Calculated properties

BaCa(101) (P4/nmm), 8.3-Å-thick slab; vdW-DF3-opt2 (remark: doubtful: it includes the strain energy of another functional's geometry); surface energy: 0.47 J/m2
W2TiMoTe8 (P-6m2), neutral Mo-on-Te antisite (site 2 of 4), 36-atom cell; rev-vdW-DF2; density of states within about 0.4 eV of the Fermi level: 0.326 states/eV per atom
InNbO4 (P2/c), point defect Zn_Nb, substituted fraction x = 1/4; r2SCAN; net spin moment of the cell: 3 μB; largest spin moment on one atom: 0.825 μB
K2PtCl6-type K2RuBr6; SCAN+rVV10; density of states within about 0.4 eV of the Fermi level: 0.406 states/eV per atom; spin polarisation near the Fermi level: -99.49 %; largest spin moment on one atom: 1.418 μB
Sn3SiC2 (P1); r2SCAN; volume: 19.4 Å³/atom
RbLiZnSe2 (I-4m2); CAM-B3LYP; calculated widest gap near the Fermi level: 5.595 eV; calculated gap between filled and empty levels: 5.595 eV
SrPdPb3 (Fmm2); r2SCAN; density: 9.256 g/cm³; mean distance to the nearest neighbour: 2.907 Å; mean distance from Sr to its 17 nearest neighbours: 3.838 Å
Ti2CuAl(001) (P2_1/m), 15.0-Å-thick slab; r2SCAN; mean distance to the nearest neighbour: 2.621 Å; distance between the film's outermost nuclei: 12.95 Å; shortest distance between two atoms: 2.509 Å
CsKCd2Sb2 (P-3m1), (11-20) surface, 9.6 Å film; PBEsol; ionization energy: 3.75 eV
PtCu3(100) (I4/mmm), 9.3-Å-thick slab; HSE06 (remark: doubtful); density of states within about 0.2 eV of the Fermi level: 0.181 states/eV per atom
Ba2CdBi2(100) (Cmc2_1), 7.5-Å-thick slab; r²SCAN+rVV10; calculated band gap: 0.40 eV
Ti2GaC (R-3m), (11-20) surface, 9.1 Å film; MS1; density of states within about 0.2 eV of the Fermi level: 0.656 states/eV per atom
Mg8LaAg4 (I4/mmm), point defect Pb_Ag, doped with 12.5% lead; MS-B86bl; density of states within about 0.4 eV of the Fermi level: 0.460 states/eV per atom
Ge3Te4 (C2/m); LDA (remark: doubtful: it includes the strain energy of another functional's geometry); formation energy: -0.02 eV/atom
HfZrAuAg (P4mm), neutral Hf vacancy, 32-atom cell, from the pure elements; OFR2 (remark: doubtful: it includes the strain energy of another functional's geometry); formation energy: 3.28 eV
In8N3P2As3 (Pm), point defect Se_P (site 2 of 2), substituted fraction x = 1/4; PET-MAD-S 1.6 (machine-learned potential); substitution energy: -0.87 eV
BaIn2Te4 (P4/nbm), (101) surface, 8.1 Å film; r²SCAN+D4; ionization energy: 5.37 eV
Hf3S2SeTe3 (R3), sheet, 1 layer; rVV10; calculated band gap: 0.00 eV
InClBr2 (C2), sheet, 3 monolayers; HSEsol; calculated smallest direct gap: 4.198 eV
La2Ni3Si2(100) (C2/m), 9.5-Å-thick slab; HISS+SOC (remark: doubtful: it includes the strain energy of another functional's geometry); surface energy: 1.20 J/m2
Sn2F3Cl (P2_13), point defect V_Cl^0, supercell size: 24 atoms; rMS-RPBEl; net spin moment of the cell: 1 μB; largest spin moment on one atom: 0.074 μB
Sr3As2 (Immm), (100) surface, 6.8 Å film; PET-OMAD-S (machine-learned potential); surface energy: 0.71 J/m2
SrNi4P2(001) (P4_2/mnm), 8.7-Å-thick slab; LDA; work function: 3.82 eV
Y3Fe2B2N3 (I4/mmm), (100) surface, 6.8 Å film; r2SCAN (remark: doubtful: it includes the strain energy of another functional's geometry); surface energy: 2.26 J/m2